Q: What does r²SCAN+rVV10 give for non-crystalline (Al2O3)0.496(SiO2)0.374(Y2O3)0.13 (remark: a learned potential made the glass)?
A: The vibrational specific heat (harmonic, T = 500 K) is 0.860 J/g·K and the vibrational specific heat (harmonic, T = 600 K) is 0.906 J/g·K.

Q: What does r²SCAN+rVV10 give for non-crystalline (TiO2)0.83(PbO)0.17 (remark: a learned potential made the glass)?
A: The vibrational specific heat (harmonic, T = 500 K) is 0.599 J/g·K and the vibrational specific heat (harmonic, T = 600 K) is 0.620 J/g·K.

Q: What does r²SCAN+rVV10 give for amorphous Si84B16 oxide (remark: a learned potential made the glass)?
A: The vibrational specific heat (harmonic, T = 100 K) is 0.270 J/g·K, the vibrational specific heat (harmonic, T = 150 K) is 0.419 J/g·K, the vibrational specific heat (harmonic, T = 200 K) is 0.546 J/g·K, the vibrational specific heat (harmonic, T = 250 K) is 0.655 J/g·K, the vibrational specific heat (harmonic, T = 300 K) is 0.749 J/g·K and the vibrational specific heat (harmonic, T = 400 K) is 0.895 J/g·K.

Task: estimate the r²SCAN+rVV10 result for non-crystalline Ge23Sb29Se24S24 (remark: a learned potential made the glass).
Answer: vibrational specific heat (harmonic, T = 100 K) 0.214 J/g·K, vibrational specific heat (harmonic, T = 150 K) 0.257 J/g·K, vibrational specific heat (harmonic, T = 200 K) 0.279 J/g·K, vibrational specific heat (harmonic, T = 250 K) 0.291 J/g·K, vibrational specific heat (harmonic, T = 300 K) 0.298 J/g·K and vibrational specific heat (harmonic, T = 400 K) 0.306 J/g·K

Q: What does r²SCAN+rVV10 give for non-crystalline In16Se73S11 (remark: a learned potential made the glass)?
A: The vibrational specific heat (harmonic, T = 100 K) is 0.224 J/g·K, the vibrational specific heat (harmonic, T = 150 K) is 0.263 J/g·K, the vibrational specific heat (harmonic, T = 200 K) is 0.282 J/g·K, the vibrational specific heat (harmonic, T = 250 K) is 0.292 J/g·K, the vibrational specific heat (harmonic, T = 300 K) is 0.298 J/g·K and the vibrational specific heat (harmonic, T = 400 K) is 0.305 J/g·K.

Task: estimate the r²SCAN+rVV10 result for amorphous Ta54Y29Zr17 oxide (remark: a learned potential made the glass).
Answer: vibrational specific heat (harmonic, T = 500 K) 0.400 J/g·K and vibrational specific heat (harmonic, T = 600 K) 0.414 J/g·K

Task: estimate the r²SCAN+rVV10 result for non-crystalline Si8Te52S40 (remark: a learned potential made the glass).
Answer: vibrational specific heat (harmonic, T = 500 K) 0.297 J/g·K and vibrational specific heat (harmonic, T = 600 K) 0.299 J/g·K

Task: estimate the r²SCAN+rVV10 result for amorphous Si62B18H15C5 at 2.402 g/cm³ (remark: a learned potential made the glass).
Answer: vibrational specific heat (harmonic, T = 100 K) 0.296 J/g·K, vibrational specific heat (harmonic, T = 150 K) 0.475 J/g·K, vibrational specific heat (harmonic, T = 200 K) 0.622 J/g·K, vibrational specific heat (harmonic, T = 250 K) 0.735 J/g·K, vibrational specific heat (harmonic, T = 300 K) 0.821 J/g·K and vibrational specific heat (harmonic, T = 400 K) 0.938 J/g·K

Q: What does r²SCAN+rVV10 give for amorphous Al60Zn27P13 oxide (remark: a learned potential made the glass)?
A: The vibrational specific heat (harmonic, T = 500 K) is 0.841 J/g·K and the vibrational specific heat (harmonic, T = 600 K) is 0.884 J/g·K.

Task: estimate the r²SCAN+rVV10 result for amorphous As20S40Se40 (remark: a learned potential made the glass).
Answer: vibrational specific heat (harmonic, T = 100 K) 0.263 J/g·K, vibrational specific heat (harmonic, T = 150 K) 0.321 J/g·K, vibrational specific heat (harmonic, T = 200 K) 0.355 J/g·K, vibrational specific heat (harmonic, T = 250 K) 0.375 J/g·K, vibrational specific heat (harmonic, T = 300 K) 0.387 J/g·K and vibrational specific heat (harmonic, T = 400 K) 0.400 J/g·K

Q: What does r²SCAN+rVV10 give for non-crystalline Si0.62Al0.38O1.431N0.253 (remark: a learned potential made the glass; the cells have voids)?
A: The vibrational specific heat (harmonic, T = 500 K) is 0.984 J/g·K and the vibrational specific heat (harmonic, T = 600 K) is 1.05 J/g·K.

Q: What does r²SCAN+rVV10 give for non-crystalline Si0.56Ca0.44O1.174N0.258 (remark: a learned potential made the glass)?
A: The vibrational specific heat (harmonic, T = 500 K) is 0.903 J/g·K and the vibrational specific heat (harmonic, T = 600 K) is 0.949 J/g·K.